When Bi substituting for Sn (6-fold site) in rhombohedral Sn4SbP2 (R-3m, no. 166) (substitution level 1/16) is calculated with DFT-r2SCAN, the substitution energy is 0.1 eV. When In substituting for Cd in rhombohedral CdSnAsSb (R3m, no. 160) (substitution level 1/7) is calculated with DFT-HSE06 (remark: doubtful), the substitution energy is 0.1 eV. We ran MACE-MPA-0 (machine-learned potential) on S substituting for O (next to 2 H and 1 Se) in monoclinic CaH4SeO6 (C2/c, no. 15) (substitution level 1/12) and found that its substitution energy is 2.4 eV. We ran DFT-PBEsol on a substitutional Pd atom in bcc W (substitution level 1/32) (remark: doubtful) and found that its substitution energy is 1.3 eV. We ran DFT-PBEsol on Zn substituting for Au in rhombohedral Pd3AuBi6Sb2 (R-3, no. 148) (substitution level 1/4) and found that its substitution energy is 0.5 eV. When I substituting for Se (site 6 of 8) in TiVSn2Se8 (P1) (1 in 16) is calculated with r²SCAN+D3(BJ) (remark: doubtful), the substitution energy is -0.8 eV. We ran DFT-r2SCAN on Ge substituting for Ga in trigonal GaAl2P3 (P31m, no. 157) (substitution level 1/6) and found that its substitution energy is 1.8 eV. We ran DFT (LDA) on Si substituting for N (next to 1 Al and 3 Ga) in orthorhombic ordered Ga0.75Al0.25N (Pmm2, no. 25) (substitution level 1/16) (remark: doubtful: it includes the strain energy of another functional's geometry) and found that its substitution energy is 6.2 eV. When Nb substituting for Ta (8-fold site) in rhombohedral Ta3Ru4Al (R-3m, no. 166) (substitution level 1/12) is calculated with DFT-r2SCAN, the substitution energy is 0.2 eV. We ran DFT-HSE06 on Bi substituting for Sb in cubic RhZnSb (F-43m, no. 216) (substitution level 1/8) and found that its substitution energy is 0.7 eV. When Ga substituting for Ge (site 1 of 7) in trigonal Sn5Ge7 (P3m1, no. 156) (substitution level 1/21) is calculated with DFT-r2SCAN (remark: doubtful), the substitution energy is 0.0 eV. We ran AM05 on Ag substituting for Zr in cubic Zr4Co7Ge6 (Im-3m, no. 229) (substitution level 1/8) (remark: doubtful: it includes the strain energy of another functional's geometry) and found that its substitution energy is 3.0 eV. We ran DFT-HSE06 on Mo substituting for Nb (site 1 of 3) in trigonal Nb3WSi2C6 (P3m1, no. 156) (substitution level 1/9) (remark: doubtful: it includes the strain energy of another functional's geometry) and found that its substitution energy is 1.1 eV. When I substituting for S (site 1 of 3) in monoclinic ordered GaTe0.25S0.75 (Cm, no. 8) (substitution level 1/12) is calculated with vdW-DF3-opt1 (remark: doubtful: it includes the strain energy of another functional's geometry), the substitution energy is 1.5 eV. We ran DFT-HSE06 on I substituting for Se in B3 BeSe (substitution level 1/27) (remark: doubtful: it includes the strain energy of another functional's geometry) and found that its substitution energy is 3.5 eV. When Li substituting for Si in Mn5Si3-type Zr5Si3 (P63/mcm, no. 193) (substitution level 1/12) is calculated with DFT-HSE06, the substitution energy is 3.7 eV. When Zr substituting for Ta (6-fold site) in hexagonal Ta3ZnC2 (P63/mmc, no. 194) (substitution level 1/24) is calculated with r²SCAN+SOC, the substitution energy is -0.6 eV. We ran DFT-r2SCAN on Mn substituting for Zr in tetragonal ZrO2 (substitution level 1/8) (remark: doubtful: it includes the strain energy of another functional's geometry) and found that its substitution energy is 6.4 eV. We ran DFT-HSE06 on In substituting for Hg in cubic ordered Mg0.75Hg0.25Te (P-43m, no. 215) (substitution level 1/4) and found that its substitution energy is 0.4 eV. When O substituting for Se in orthorhombic GeSe (substitution level 1/16) is calculated with DFT-HSE06 (remark: doubtful: it includes the strain energy of another functional's geometry), the substitution energy is -1.1 eV. When Zn substituting for Pt in tetragonal CrPt2Au (P4/mmm, no. 123) (substitution level 1/16) is calculated with DFT-r2SCAN (remark: doubtful: it includes the strain energy of another functional's geometry), the substitution energy is -0.5 eV. We ran DFT-HSE06 on Re substituting for Mn in cubic MnFeSi2 (Fm-3m, no. 225) (substitution level 1/8) and found that its substitution energy is -0.7 eV. When Zn substituting for In (site 2 of 4) in Ba2In5Ga3 (C222) (1 in 15) is calculated with vdW-DF2 (remark: doubtful: it includes the strain energy of another functional's geometry), the substitution energy is -0.1 eV. We ran BEEF-vdW on Hf substituting for Ti in trigonal TiRhZn (P-3m1, no. 164) (substitution level 1/12) (remark: doubtful: it includes the strain energy of another functional's geometry) and found that its substitution energy is -0.1 eV.